Calculated properties

Crystal; Space group; Functional; Result
RbTlGeTe4; I-4; r²SCAN+rVV10; V/N 38.6 Å3/atom
KBaRe2O6; Fm-3m; DFT (r2SCAN); "largest atomic magnetic moment 0.79 μB; net magnetization 0.00 T; absolute DOS spin polarization at E_F 0.0 %; energy advantage of parallel spin alignment over the best alternative arrangement -128.5 meV per magnetic atom"
PaZrAs2; R-3m; DFT (r2SCAN); net magnetization 0.00 μB/atom
LuAuSe2; C2/m; r²SCAN+rVV10; formation enthalpy -1.21 eV atom⁻¹
NaBaP; P-62m; DD-RSH-CAM with spin-orbit coupling; computed smallest vertical gap relative to the band gap E_g, both from DD-RSH-CAM 0.00 eV
ZrSeS2; P2_1/m; hybrid DFT (HSE06); computed band gap 1.28 eV
InAlTe3; Cm; DFT (r2SCAN); net magnetization 0.00 μB/atom
BaAg2S2; P-3m1; r²SCAN+rVV10; "ρ_calc 5.86 g cm⁻³; formation energy ΔE_cp relative to the most competing phases 10 meV per atom; cohesive energy 4.00 eV atom⁻¹"